Computed values

At the HSE level, PtPd₂Tl in P4/mmm ((001)-plane biaxial strain: +1.6%) shows a calculated band gap of 0.00 eV. At the WC level, Pb4MgSeTe4 in I4/mmm (on the lattice of Pb4CdSeTe4) shows a calculated band gap of 0.90 eV.